AlNi6Sn (No. 123) by r²SCAN -> ρ_calc 8.79 g cm⁻³, energy relative to the most stable decomposition products 13 meV/atom, E_coh 4.59 eV atom⁻¹, total density of states (TDOS) at EF 0.39 per eV per atom
Al2CaO4 (No. 11) by HSE -> calculated min. direct gap 6.89 eV
Ge7Pd12Y2 (No. 147), (02-21) facet by r²SCAN -> specific surface energy 1.33 J/m²
IrNiZr (No. 194) by r²SCAN -> ρ_calc 12.66 g cm⁻³, energy relative to the most stable decomposition products -11 meV/atom, E_coh 6.53 eV atom⁻¹, total density of states (TDOS) at EF 0.53 per eV per atom
MoO6V3 (No. 146), (11-20) facet by r²SCAN -> specific surface energy 1.60 J/m²
Fe3GaNi4 (No. 139) by r²SCAN -> compression modulus 187 GPa
P5Y (No. 11) by r²SCAN+rVV10 -> modulus of rigidity 47.1 GPa, E 116 GPa
Hf2ZrN4 (Cmcm) by the RPA on formation and cohesion (on r²SCAN's orbitals) (remark: from hcp Zr) -> RPA formation energy -1.72 eV atom⁻¹
rutile F2Mn by PBEsol+DMFT at 600 K, paramagnetic -> largest equal-time local moment ⟨m_z²⟩^(1/2) from dynamical mean-field theory (DMFT) 4.93 μ_B, largest long-time local moment (z component, paramagnetic DMFT) 4.92 μ_B, paramagnetic bandgap Eg calculated with DMFT 5.72 eV; vs observed: band gap = 9.0 eV (rutile)
CaTh3N4 (Pm-3m), (310) surface by r²SCAN+rVV10 -> specific surface energy 1.60 J/m²
SiC4H8Br4 (No. 11) by diffusion Monte Carlo on cohesion (with LDA's fixed nodes, against r²SCAN) -> diffusion Monte Carlo correction to the cohesive energy 0.02 eV atom⁻¹
Co2In5Sc2Zr2 (No. 10) by r²SCAN -> net spin moment 0.00 μB per atom
La3GaO6 (Cmc21) by r²SCAN -> average sound velocity vm 3.10 km s⁻¹, longitudinal sound velocity along the fastest direction 6.13 km s⁻¹, slowest speed of sound in any crystal direction 2.37 km s⁻¹, acoustic impedance Z (polycrystal) 33.8 MRayl, minimum lattice thermal conductivity at room temperature (Cahill model) 0.87 W/(m K)
Na2HgGeSe4 (I-42m) by r²SCAN -> formation enthalpy -0.72 eV atom⁻¹
V2OF8 (P2/c) by HSE -> net spin moment 0.00 μB per atom
InAsTe3 (R3m) by r²SCAN+rVV10 -> V/N 29.7 Å³/atom